{"compound": "W(110)/m-HfO2(010)/W(110) MIM structure with 5.6 added oxygen atoms per nm²", "system": "W atom (bonded to 1 H at 1.87 Å and 10 W at 2.61 to 3.27 Å; bonded to the added H; in the electrode's outer plane) at H on O's site (1.8 Å into the monoclinic HfO2(010) from the electrode's outer plane) in a stack", "method": "PBEsol ΔSCF on r2SCAN geometries", "remark": "atoms' shifts narrowly missed their lab check; one small model of the interface; includes a wider rearrangement of the stack", "core-level W 4f binding-energy shift (relative to the same atom without the defect) [eV]": -0.44, "initial-state part of the W 4f shift (relative to the same atom without the defect) [eV]": -0.44, "final-state (screening) part of the W 4f shift (relative to the same atom without the defect) [eV]": 0.00}